DFT results

[SCAN+rVV10] Ba2InTaO6 (space group Fm-3m): mean atomic volume = 14.2 Å³ per atom
[DFT-PBEsol] Mg4SSe3 (space group Pm-3m), -0.8% uniaxial strain along [110]: theoretical VBM–CBM gap = 1.85 eV
[hybrid DFT (HSE06)] CdZn3S3Te (space group P3m1), -0.75% uniaxial strain along [1-100]: theoretical VBM–CBM gap = 1.07 eV
[DFT (r2SCAN)] NaAgZnSnS4 (space group I-4): ω_max(Γ) of the simulation cell = 342.5 1/cm, Ag2ZnSnS4–Na2ZnSnS4 mixing energy (I-42m endmembers as reference) = -0.161 meV per atom
[MACE-MPA-0 (machine-learned potential)] TlInSeCl6 (space group I-4), -1.6% uniaxial strain along [001]: mean atomic volume = 29.6 Å³ per atom
[PET-OMAD-S+D3(BJ) (machine-learned potential)] ε-InSe (space group P-6m2), +1.6% uniaxial strain along [0001]: lowest optical phonon frequency at Γ (imaginary shown as negative) = 21.29 1/cm
[DFT-PBEsol] Ga3AlN2P2 (space group P3m1), +0.75% uniaxial strain along [11-20] (remark: doubtful): ρ(300 K) = 53.8 μΩ cm
[DFT-PBEsol] Ni7Ag (space group Fm-3m): average DOS within approximately ±0.2 eV of the Fermi level = 1.518 states/eV per atom, electron spin polarization in an energy window around E_F = -77.19 %, largest single-site spin moment (m_max) = 0.641 μ_B
[optB88-vdW] Mg2Hf2Pd (space group I4/mmm): theoretical VBM–CBM gap = 0.00 eV
[hybrid DFT (HSE06)] MoPtCu (space group P-6m2): mean atomic volume = 14.0 Å³ per atom
[hybrid DFT (HSE06)] NiInSn (space group I4/mmm): average DOS within approximately ±0.2 eV of the Fermi level = 0.270 states/eV per atom, VRH shear modulus G = 45.90 GPa, isotropic Young's modulus in the Voigt–Reuss–Hill (VRH) scheme = 117.7 GPa, elastic stiffness c11 = 144.2 GPa, elastic stiffness c12 = 62.34 GPa, elastic stiffness c13 = 47.90 GPa
[hybrid DFT (HSE06)] Ca4BiTe2Br (space group I4/mmm), at 2 GPa: lowest optical phonon frequency at Γ (imaginary shown as negative) = 50.75 1/cm